Simulation summary

With AM05, we obtain for TaNbRu5Pt in Pmm2 a volume of 14.3 Å³ per atom.

With LDA, we obtain for TaMo in P4/nmm a calculated band gap of 0.00 eV.

With GGA-PBEsol, we obtain for orthorhombic MgSc2V2Cd in Cmmm (+1.6% isotropic strain within the (001) plane) a calculated band gap of 0.00 eV.

Calculations on monoclinic TiSi3O8 in C2/m (+2.25% isotropic strain within the (010) plane) with GGA-PBE yield a hole mass (harmonic mean over directions) of 1.736 m_e, an energy relative to the unstrained cell of 10.13 meV/atom and a mean in-plane stress, positive in tension of 7.951 GPa.